First-principles data

compound, space group, system, theory, remark, result
vanadium molybdenum oxide (V2MoO8), Cmm2, conduction electrons, r²SCAN + spin-orbit coupling, "The undoped crystal's own electrons and holes change the coefficient by 10 μV/K or more up to 10¹⁸ per cm³ at 900 K, and the second set's often at heavier doping and lower temperature too. Those values hang on the gap, and on giving electrons and holes the same relaxation time. r2SCAN usually makes a gap too narrow. HSE06 gives these bands a gap of 2.12 eV", "S (900 K, doping 1e+18 cm⁻³) -590 μV/K; S (900 K, doping 1e+19 cm⁻³) -528 μV/K; S (900 K, doping 1e+20 cm⁻³) -333 μV/K; S (900 K, doping 1e+21 cm⁻³) -146 μV/K"
LiBaBS3, P21/c, conduction electrons, r²SCAN + spin-orbit coupling, -, "S (900 K, doping 1e+18 cm⁻³) -615 μV/K; S (900 K, doping 1e+19 cm⁻³) -417 μV/K; S (900 K, doping 1e+20 cm⁻³) -227 μV/K; S (900 K, doping 1e+21 cm⁻³) -89 μV/K"
CdC6O4Cl2·3H2O, C2/c, conduction electrons, HSE06 + spin-orbit coupling, -, "S (900 K, doping 1e+18 cm⁻³) -744 μV/K; S (900 K, doping 1e+19 cm⁻³) -546 μV/K; S (900 K, doping 1e+20 cm⁻³) -347 μV/K; S (900 K, doping 1e+21 cm⁻³) -142 μV/K"
NaH, Fm-3m, electrons, HSE06 + spin-orbit coupling, -, "S (900 K, doping 1e+18 cm⁻³) -687 μV/K; S (900 K, doping 1e+19 cm⁻³) -489 μV/K; S (900 K, doping 1e+20 cm⁻³) -294 μV/K; S (900 K, doping 1e+21 cm⁻³) -120 μV/K"
CdIn2GeAs4, I-42m, conduction electrons, r²SCAN + spin-orbit coupling, "The undoped crystal's own electrons and holes change the coefficient by 10 μV/K or more up to 10¹⁸ per cm³ at 600 K and up to 10¹⁸ at 900 K, and the second set's often at heavier doping and lower temperature too. Those values hang on the gap, and on giving electrons and holes the same relaxation time. r2SCAN usually makes a gap too narrow. HSE06 gives these bands a gap of 0.44 eV", "S (900 K, doping 1e+18 cm⁻³) -91 μV/K; S (900 K, doping 1e+19 cm⁻³) -94 μV/K"
Ba(N3)Cl, P21/m, holes in the valence band, HSE06 + spin-orbit coupling, "The holes are so heavy that they may hop rather than move in bands, which the calculation assumes", "S (900 K, doping 1e+18 cm⁻³) 855 μV/K; S (900 K, doping 1e+19 cm⁻³) 656 μV/K; S (900 K, doping 1e+20 cm⁻³) 458 μV/K; S (900 K, doping 1e+21 cm⁻³) 258 μV/K"
Sc2GeO5, C2/c, holes, HSE06 + spin-orbit coupling, -, "S (900 K, doping 1e+18 cm⁻³) 741 μV/K; S (900 K, doping 1e+19 cm⁻³) 543 μV/K; S (900 K, doping 1e+20 cm⁻³) 344 μV/K; S (900 K, doping 1e+21 cm⁻³) 146 μV/K"
Sb3AsTe6, P21/m, conduction electrons, HSE06 + spin-orbit coupling, -, "S (900 K, doping 1e+18 cm⁻³) -139 μV/K; S (900 K, doping 1e+19 cm⁻³) -161 μV/K; S (900 K, doping 1e+20 cm⁻³) -146 μV/K; S (900 K, doping 1e+21 cm⁻³) -55 μV/K"
LaAgOTe, P4/nmm, conduction electrons, r²SCAN + spin-orbit coupling, -, "S (900 K, doping 1e+18 cm⁻³) -790 μV/K; S (900 K, doping 1e+19 cm⁻³) -592 μV/K; S (900 K, doping 1e+20 cm⁻³) -394 μV/K; S (900 K, doping 1e+21 cm⁻³) -200 μV/K"
BaTi2O5 (BT2), Pnma, holes in the valence band, HSE06 + spin-orbit coupling, "The holes are so heavy that they may hop rather than move in bands, which the calculation assumes", "S (900 K, doping 1e+18 cm⁻³) 836 μV/K; S (900 K, doping 1e+19 cm⁻³) 638 μV/K; S (900 K, doping 1e+20 cm⁻³) 440 μV/K; S (900 K, doping 1e+21 cm⁻³) 240 μV/K"
Ag4HfTe4, I-42m, holes, r²SCAN + spin-orbit coupling, -, "S (900 K, doping 1e+18 cm⁻³) 716 μV/K; S (900 K, doping 1e+19 cm⁻³) 518 μV/K; S (900 K, doping 1e+20 cm⁻³) 324 μV/K; S (900 K, doping 1e+21 cm⁻³) 153 μV/K"
In2SiF6, Fmmm, conduction electrons, HSE06 + spin-orbit coupling, -, "S (900 K, doping 1e+18 cm⁻³) -671 μV/K; S (900 K, doping 1e+19 cm⁻³) -473 μV/K; S (900 K, doping 1e+20 cm⁻³) -279 μV/K; S (900 K, doping 1e+21 cm⁻³) -119 μV/K"
orthorhombic scandium(III) molybdate, -, conduction electrons, r²SCAN + spin-orbit coupling, -, "S (900 K, doping 1e+18 cm⁻³) -735 μV/K; S (900 K, doping 1e+19 cm⁻³) -537 μV/K; S (900 K, doping 1e+20 cm⁻³) -339 μV/K; S (900 K, doping 1e+21 cm⁻³) -148 μV/K"
D022 NbAl3, I4/mmm, holes, HSE06 + spin-orbit coupling, -, "S (900 K, doping 1e+18 cm⁻³) 15 μV/K; S (900 K, doping 1e+19 cm⁻³) 16 μV/K; S (900 K, doping 1e+20 cm⁻³) 20 μV/K; S (900 K, doping 1e+21 cm⁻³) 51 μV/K"
gamma-palladium dichloride, -, conduction electrons, r²SCAN + spin-orbit coupling, "The undoped crystal's own electrons and holes change the coefficient by 10 μV/K or more up to 10¹⁹ per cm³ at 900 K, and the second set's often at heavier doping and lower temperature too. Those values hang on the gap, and on giving electrons and holes the same relaxation time. r2SCAN usually makes a gap too narrow. HSE06 gives these bands a gap of 2.08 eV", "S (900 K, doping 1e+18 cm⁻³) -352 μV/K; S (900 K, doping 1e+19 cm⁻³) -451 μV/K; S (900 K, doping 1e+20 cm⁻³) -283 μV/K; S (900 K, doping 1e+21 cm⁻³) -119 μV/K"
strontium calcium oxide (SrCaO2), I41/amd, holes in the valence band, HSE06 + spin-orbit coupling, -, "S (900 K, doping 1e+18 cm⁻³) 885 μV/K; S (900 K, doping 1e+19 cm⁻³) 687 μV/K; S (900 K, doping 1e+20 cm⁻³) 489 μV/K; S (900 K, doping 1e+21 cm⁻³) 294 μV/K"
gallium tin sulfide (Ga4SnS7), Pc, conduction electrons, r²SCAN + spin-orbit coupling, -, "S (900 K, doping 1e+18 cm⁻³) -617 μV/K; S (900 K, doping 1e+19 cm⁻³) -420 μV/K; S (900 K, doping 1e+20 cm⁻³) -236 μV/K; S (900 K, doping 1e+21 cm⁻³) -97 μV/K"
Ag2CuPTe4, I-4, electrons, r²SCAN + spin-orbit coupling, "The undoped crystal's own electrons and holes change the coefficient by 10 μV/K or more up to 10¹⁹ per cm³ at 300 K, up to 10²⁰ at 600 K and up to 10²⁰ at 900 K, and the second set's often at heavier doping and lower temperature too. Those values, of which some even have their sign reversed, hang on the overlap, and on giving electrons and holes the same relaxation time. r2SCAN can close a real gap. HSE06 gives these bands a gap of 0.37 eV", "S (900 K, doping 1e+18 cm⁻³) 28 μV/K; S (900 K, doping 1e+19 cm⁻³) 19 μV/K; S (900 K, doping 1e+20 cm⁻³) -56 μV/K; S (900 K, doping 1e+21 cm⁻³) -94 μV/K"
cesium gold selenide (CsAuSe3), C2/c, holes in the valence band, HSE06 + spin-orbit coupling, -, "S (900 K, doping 1e+18 cm⁻³) 701 μV/K; S (900 K, doping 1e+19 cm⁻³) 503 μV/K; S (900 K, doping 1e+20 cm⁻³) 310 μV/K; S (900 K, doping 1e+21 cm⁻³) 144 μV/K"
Sc2TiO5, Cmc21, electrons, HSE06 + spin-orbit coupling, -, "S (900 K, doping 1e+18 cm⁻³) -811 μV/K; S (900 K, doping 1e+19 cm⁻³) -612 μV/K; S (900 K, doping 1e+20 cm⁻³) -414 μV/K; S (900 K, doping 1e+21 cm⁻³) -216 μV/K"
calcium silver fluoride (CaAg4F6), P1, holes in the valence band, r²SCAN + spin-orbit coupling, "The undoped crystal's own electrons and holes change the coefficient by 10 μV/K or more up to 10¹⁸ per cm³ at 600 K and up to 10¹⁹ at 900 K, and the second set's often at heavier doping and lower temperature too. Those values, of which some even have their sign reversed, hang on the gap, and on giving electrons and holes the same relaxation time. r2SCAN usually makes a gap too narrow. HSE06 gives these bands a gap of 2.35 eV; The holes are so heavy that they may hop rather than move in bands, which the calculation assumes", "S (900 K, doping 1e+18 cm⁻³) -538 μV/K; S (900 K, doping 1e+19 cm⁻³) 380 μV/K; S (900 K, doping 1e+20 cm⁻³) 451 μV/K; S (900 K, doping 1e+21 cm⁻³) 255 μV/K"
Sr5Te4Se, I4/mmm, holes in the valence band, HSE06 + spin-orbit coupling, -, "S (900 K, doping 1e+18 cm⁻³) 592 μV/K; S (900 K, doping 1e+19 cm⁻³) 395 μV/K; S (900 K, doping 1e+20 cm⁻³) 208 μV/K; S (900 K, doping 1e+21 cm⁻³) 76 μV/K"
BaYAgTeSe2, Cmcm, holes, r²SCAN + spin-orbit coupling, -, "S (900 K, doping 1e+18 cm⁻³) 601 μV/K; S (900 K, doping 1e+19 cm⁻³) 409 μV/K; S (900 K, doping 1e+20 cm⁻³) 221 μV/K; S (900 K, doping 1e+21 cm⁻³) 77 μV/K"
ZnSiAsP, I212121, holes in the valence band, r²SCAN + spin-orbit coupling, -, "S (900 K, doping 1e+18 cm⁻³) 678 μV/K; S (900 K, doping 1e+19 cm⁻³) 481 μV/K; S (900 K, doping 1e+20 cm⁻³) 291 μV/K; S (900 K, doping 1e+21 cm⁻³) 133 μV/K"